DFT results

| compound | symmetry | system | method | lowest optical-branch frequency at the BZ center (negative for an imaginary mode) [cm-1] |
|---|---|---|---|---|
| hexagonal ZrPo | P6<sub>3</sub>/mmc, No. 194 | uniaxially strained by +1.5% along [1-100], zero transverse strain | DFT-PBEsol | 91.37 |